## ordered Sn1.5Ge1.5N4 in No. 44
DFT-PBEsol results
CBM effective mass: 0.13 mₑ

## Hf2ZrS3Se3 in P31m, sheet, 1 layer
mTASK results
CBM effective mass: 0.45 mₑ

## Sr5V4O15 in No. 164
DFT-PBEsol results
CBM effective mass: 0.90 mₑ

## Sr2MnTeO6 in I4/m
r2SCAN+rVV10 results
remark: not the ground state
CBM effective mass: 0.42 mₑ

## Cs2Na4CuAgO4 in Cmmm
PBEsol+U results
CBM effective mass: 0.50 mₑ

## Pb3S2Se in P21/m
WC results
CBM effective mass: 0.14 mₑ

## InAl4GaTe3Se3 in Cm
r2SCAN+D3(BJ) results
CBM effective mass: 0.35 mₑ

## SnGeO3 in No. 148
HISS results
remark: doubtful: differences from other cells or methods may come from unequal k-meshes, smearings or other settings
CBM effective mass: 0.88 mₑ

## NbV3O10 in No. 1
DFT-PBEsol results
remark: doubtful: it relaxed to a cell whose proportions differ from the given one's by over 8%
CBM effective mass: 1.67 mₑ

## In8Ga4Sb5P7 in No. 5
r2SCAN+rVV10 results
CBM effective mass: 0.05 mₑ

## Ag4TaNb3O12 in Im-3m
DFT-PBEsol results
CBM effective mass: 0.39 mₑ

## InGaAl2B2Sb6 in C2
HISS results
CBM effective mass: 0.14 mₑ

## ScSiTe3 in P-31m
DFT (LDA) results
CBM effective mass: 0.52 mₑ

## InSbS in No. 12, two-dimensional structure, 1 layer
rVV10 results
CBM effective mass: 0.24 mₑ

## ordered ZnS0.2Te0.8 in No. 44
DFT-PBEsol results
CBM effective mass: 0.10 mₑ

## NbSe2IBr in No. 2
r2SCAN+D3(BJ) results
CBM effective mass: 1.12 mₑ

## ZnSiO3 in Pnc2
r2SCAN+D3(BJ)-ATM results
CBM effective mass: 0.33 mₑ

## Li4IrO4 in No. 87
r2SCAN+D3(BJ)-ATM results
remark: not the ground state; doubtful
CBM effective mass: 4.37 mₑ

## Mg2Ga2S5 in No. 164, two-dimensional structure, 2 layers
HSE06+D3 results
CBM effective mass: 0.20 mₑ

## K4Zn2PbSn in Amm2
DFT-r2SCAN results
CBM effective mass: 0.57 mₑ

## ordered Sn0.5Ge0.5SSe in No. 8, two-dimensional structure, 1 layer
r2SCAN+D3(BJ) results
remark: doubtful
CBM effective mass: 0.37 mₑ

## ZrSnSe4 in No. 11, two-dimensional structure, 1 layer
TASK results
CBM effective mass: 0.66 mₑ

## ordered ScSbSe0.5S2.5 in No. 6
rVV10 results
CBM effective mass: 0.77 mₑ

## Fr2NaInF6 in No. 225
SCAN+rVV10 results
CBM effective mass: 0.46 mₑ

## CuGeO3 in No. 12
rVV10 results
remark: not the ground state
CBM effective mass: 1.66 mₑ

## Ba2GeTe4 in No. 11
DFT-PBEsol results
remark: doubtful
CBM effective mass: 0.55 mₑ

## Rb2CuAuIBr5 in No. 42
DFT-PBEsol results
CBM effective mass: 0.26 mₑ

## KClF2 in No. 166
DFT (LDA) results
CBM effective mass: 1.10 mₑ

## Sr2BiSbO6 in No. 146
DFT (LDA) results
CBM effective mass: 0.97 mₑ

## BaGa4O7 in No. 176
DFT-r2SCAN results
CBM effective mass: 0.31 mₑ

## K2HgSeTe in P21/m
r2SCAN+D3(BJ)-ATM results
CBM effective mass: 0.21 mₑ

## RbNaCuAs in No. 11
DFT-PBEsol results
CBM effective mass: 0.24 mₑ